the Pt-Pd compound Pt<sub>5</sub>Pd in #10 was studied in HSE06, where its calculated bandgap energy equals 0.00 eV.
Within SevenNet-0 (machine-learned potential), BaISe<sub>6</sub>Tl in #187 is found to have a formation enthalpy of -0.55 eV/atom.